1. decomposition of adsorbed CHC(O)CC(CH)O to adsorbed CHC(O)CCO and adsorbed CH on the Ir(100) surface: r2SCAN+rVV10//rev-vdW-DF2 (remark: the same calculation in rev-vdW-DF2 missed its lab check) activation energy (E_a) relative to the adsorbed reactant state 0.83 eV